At the CCSD(T)//ωB97X-D3(BJ) level, the gas-phase DEA reaction SiFBr₂ + e⁻ → SiFBr + Br⁻ (remark: not checked against measurements) shows a 0 K thermochemical threshold energy of -1.26 eV.
At the PBEsol on HSE06 geometries level, a vacancy of O next to a vacancy of O in monoclinic ZrO2 in P21/c (charge +1, spin 1/2, on the O site with 4 Zr at a mean 2.21 Å and the O site with 3 Zr at a mean 2.09 Å, about C1 symmetry, nucleus: Zr with 7 O at 2.06 to 2.27 Å, 3.41 Å from the atom with the most spin) (remark: hardly checked against measurements for such a metal; the orbital term is left out, and may be large; the isotropic part lacks core polarization) shows an axial hyperfine parameter b of ⁹¹Zr (defined by A∥ = a + 2b) of -0.36 MHz.
According to r²SCAN ΔSCF, amorphous In-Ga-Zn oxide (In:Ga:Zn = 4:2:3) (defect-free, quenched sample 3) (remark: such values missed their lab check; a learned potential made the glass) has a change in mean BE(O 1s) − mean BE(In 3d) vs. crystalline In₂O₃ of 0.15 eV, a change in the average O 1s − Ga 2p binding energy difference relative to crystalline β-Ga₂O₃ of -0.22 eV and a change in mean BE(O 1s) − mean BE(Zn 2p) vs. crystalline ZnO of -0.24 eV.
At the B3LYP-D4/C-PCM with 12 explicit outer waters level, [NbOF₄(H₂O)]⁻ in aqueous solution (octahedral structure, 2S + 1 = 1) shows a mean Nb–F bond distance of 1.959 Å, a mean distance from niobium to its oxo oxygen atoms of 1.739 Å, a d_avg(Nb–OH₂) of 2.341 Å, a number of H-bonds donated to outer-shell waters of 2 and a H-bond count with outer waters (solute as acceptor) of 5.
According to rev-vdW-DF2//r²SCAN+rVV10, the reaction HfCp(OMe)3 → C8H13HfO3* + H* (by C-H scission; HfCp(OMe)3 = (cyclopentadienyl)trimethoxohafnium) at a full inhibitor layer of butanethiol (bound by BuSH → C4H9S* + ½ H2; 5.7 per nm²), less one molecule per cell, on bare Ru(0001) slab (lateral cell area: 1.57 nm²) (remark: not checked against measurements; an unconfirmed saddle) has a ΔE‡ relative to the separated reactants of 1.03 eV, an activation barrier relative to the adsorbed state of 1.58 eV and an increase in TS energy caused by the inhibitor, relative to the uninhibited surface, each at its best site of 2.87 eV.
According to r²SCAN+rVV10//rev-vdW-DF2, the reaction IrCl* → Ir* + Cl* on Si-terminated IrSi(011) (axes b < a < c) (remark: this method puts whole depositions too far uphill) has a reaction energy relative to isolated adsorbed species, without coadsorbate interactions of 0.04 eV.
According to r2SCAN meta-GGA, an unsupported 0.62-nm-thick nanosheet with (111) faces, made of copper in #225 (slab of 3 atomic layers, ordered Cl adlayer (9 atoms/nm²) on the top surface) has a density of states at the Fermi energy per conductor atom of 0.307 states/(eV atom).
According to GGA-PBEsol, zinc- and silicon-codoped wurtzite Al₀.₆₇Sc₀.₃₃N, with 2.08% and 2.08% of cation sites occupied, respectively (single-domain, fully relaxed Al₃₀Sc₁₆SiZnN₄₈ supercell, one special quasi-random structure) (remark: not checked against measurements) has an elastic constant C11 of 294 GPa, an elastic constant C12 of 147 GPa, an elastic constant C13 of 132 GPa, an elastic constant C33 of 187 GPa and an elastic constant C44 of 94 GPa.
At the r²SCAN+rVV10 on rescaled rev-vdW-DF2 geometries level, phosphorus incorporated at one Si lattice site 1.9 Å beneath the TaSi₂(101̄2) surface (Si-terminated) (remark: the same calculation in rev-vdW-DF2 missed its lab check on pure metals) shows an energy change on replacing one silicon atom with phosphorus drawn from gaseous PH₃ less 3/2 H₂, the removed atom going to solid silicon of -0.47 eV and a segregation energy ΔE_seg referenced to a like site 4.2 Å beneath the surface (negative values favour this site) of -0.23 eV.
At the GGA-PBEsol level, the band of the Ge-H stretch of GeH bonded to three Ge (one mode per cell) at the reacting site before the step SiH3CH3(g) → SiH2CH3* + H* (at two bonded surface atoms (bare Ge and bare Ge)) on otherwise H-saturated Ge(110) surface (lateral cell size 1.4 nm²) (remark: not checked against measurements) shows an IR intensity per cell with the field normal to the surface of 15 km/mol.
At the r²SCAN ΔSCF on r²SCAN+rVV10 geometries level, a surface Al atom (bonded to 5 O; 1.4 Å below the adsorbate-free surface's top heavy atom) beside intact adsorbed WF6 on hydroxylated α-Al₂O₃(0001) slab carrying 15.3 bridging OH groups per square nanometer of surface (0.73 nm⁻² coverage) (remark: its lab check passed, but had no case like this; its calibration, in a metal, may not carry over; a bond of the surface opens) shows an Al 2p3/2 core-level binding energy (CLBE, from the surface's pre-adsorption vacuum level, aligned to one measured peak) of 78.01 eV.
At the HSE06 hybrid DFT level, a Feᵢ center in alpha-quartz silica (total spin moment of 4 μB in the +2 charge state and 3 μB in the +1 charge state) (remark: one vibration describes it poorly; such values missed their lab check) shows a Huang–Rhys factor for lattice relaxation after the charge-state change +1 → +2, evaluated in charge state +2 of 48, an effective phonon energy ħΩ in charge state +2, along the +2/+1 configuration coordinate of 15 meV, a Huang–Rhys factor for lattice relaxation after the charge-state change +2 → +1, evaluated in charge state +1 of 65, an effective phonon energy ħΩ in charge state +1, along the +2/+1 configuration coordinate of 14 meV and a spectral width of the emission at T = 0 K (e⁻ capture, initial q = +2) of 0.52 eV.
At the transition-state theory with Eckart tunneling on ωB97M-V//ωB97X-D3(BJ) level, the gas-phase conversion of SiCl(CH₃)₃ to SiCl(CH₃)₂(OCH₃) via protonolysis by CH₃OH with release of CH₄ (remark: this method missed its lab check on rates) shows a decadic logarithm of the reaction rate constant in cm³ per molecule per second at 100 °C in the high-pressure limit of -36.1, a decadic logarithm of the reaction rate constant in cm³ per molecule per second at 200 °C in the high-pressure limit of -31.6, a decadic logarithm of the reaction rate constant in cm³ per molecule per second at 300 °C in the high-pressure limit of -28.6 and a decadic logarithm of the reaction rate constant in cm³ per molecule per second at 400 °C in the high-pressure limit of -26.5.
At the HSE06 (relaxed in HSE06) level, interstitial O in a non-crystalline In-Ga-Zn mixed oxide (In:Ga:Zn = 1:3:6 by moles of metal) (at a site where it rests at charge 0 as a peroxide ion, with O bonded to Ga at 2.25 Å, In at 2.27 Å, and O bonded to Ga at 1.92 Å, Zn at 2.03 Å, Zn at 2.27 Å) (remark: a learned potential made the glass; not checked against measurements, and a related check on crystals missed; the RPA puts such levels lower in energy; one site in one model) shows an Ec − ε(0/2-) of 0.94 eV.
According to transition-state theory on ωB97M-V//r²SCAN+rVV10, the reaction Mo(CO)6 → Mo(CO)5* + CO at a full inhibitor layer of CF3COOH (bound by CF3COOH + NH2* → C2O2F3* + NH3; 3.4 per nm²) on non-crystalline Si₃N₄ with 4.3 surface NH₂ and 4.3 surface NH per square nanometer (surface cell area 1.16 nm², p = 10 Pa) (remark: not checked against measurements; from a constrained structure, not a true saddle; its edge-sharing tetrahedra may be unusually reactive; one patch of a glass that a learned potential made; the slab has a lower form; with estimated vibrations) has a log10 of the forward rate constant from the adsorbed state (s⁻¹) at 250 °C of -4.5.
At the r²SCAN on r²SCAN+rVV10 geometries level, an O atom (bonded to 3 Ti of the surface) of adsorbed atomic O on TiN(111) with a complete O monolayer at the would-be N positions and 1/3 ML of H bound to O (1.08 nm⁻² coverage) (remark: an idealized termination; a bond of the surface opens) shows a net Bader charge of the oxygen atom in the ground state of -1.22 e, a Bader charge of O with the core hole (hole charge included) of -0.78 e and an increase in the adsorbate's Bader electron population with the core hole (an overestimate of the charge transfer) of 0.57.
At the RPBE//rev-vdW-DF2 level, the surface reaction cyclo[CH(SiCl)CHCHCHCH](ads) → Cp(ads) + SiCl(ads) on Si-terminated hexagonal MoSi₂(101̄1) shows a reaction barrier measured from the adsorbed reactant of 0.81 eV.
At the ωB97M-V//ωB97X-D3(BJ) level, dissociative electron ionisation of an isolated Ir(PF₃)₂ molecule into Ir(PF₃)⁺, neutral PF₃ and 2 outgoing electrons (remark: not checked against measurements; far from the other functionals; includes a large, rough spin-orbit shift) shows a 0 K thermochemical threshold energy of 9.54 eV.
According to r²SCAN-D4//ωB97X-D3(BJ), the gas-phase dissociative electron attachment e⁻ + HNMe2 → NHMe + CH3⁻ (parent molecule: dimethylamine) (remark: not checked against measurements) has a 0 K thermochemical threshold energy of 3.18 eV.
At the HSE06 (partly with r²SCAN force constants) + T-matrix and Boltzmann transport level, interstitial Fe in 3C-SiC in F-43m (charge +2, no free-carrier scattering, 1e20 defects/cm³) (remark: the same calculation in r2SCAN missed its lab check on dopants that give free carriers; the defect's scattering is probably a little low; may not be converged in the phonon mesh) shows a relative lowering of the 300 K lattice thermal conductivity of 51 % and a defect-induced thermal resistivity at room temperature of 1.9 m K/kW.
According to rev-vdW-DF2, F atom transfer from adsorbed SiFI₂ to the Si-terminated NiSi₂(111) surface, leaving SiI₂* (remark: this method missed its lab check; a reactant or product has no intact minimum) has a reaction barrier measured from the adsorbed reactant of 0.96 eV.
At the PBEsol on r²SCAN geometries level, one impact of a neutral 8 eV He atom on bare (100) face of W (incident along the normal, on a line that passes 1.65 Å from W at the top and 1.80 Å from W at the top, slab at 0 K, at the moment of the greatest force on the projectile) (remark: not checked against measurements; one trajectory, not a mean) shows a potential energy with respect to the substrate at rest and the projectile at infinite separation of 7.09 eV.
At the r²SCAN-D4//ωB97X-D3(BJ) level, the gas-phase dissociation Ta(tBu)Cl4 → TaCl4 + tBu (remark: not checked against measurements) shows a bond dissociation energy D_0 of 1.73 eV.
At the HSE06 (partly with r²SCAN force constants) + T-matrix and Boltzmann transport level, an Al_Ge center in rutile germanium dioxide (q = -1, n_def = 1 × 10²⁰ cm⁻³, no scattering by free carriers) (remark: the same calculation in r2SCAN missed its lab check on dopants that give free carriers; the defect's scattering is probably a little low) shows a κ_lat perpendicular to c at room temperature of 41.0 W/mK and a lattice thermal conductivity along the c axis at room temperature of 64.8 W/mK.